MnFeIrO6 (P-31c) / r²SCAN (remark: the magnetic order is undecided) / maximum magnetic moment on an individual atom: 3.52 μB / saturation magnetization: 0.79 T / magnitude of the spin polarisation of the Fermi-level density of states: 100 % / E(lowest non-FM order) − E(FM): 2 meV per magnetic atom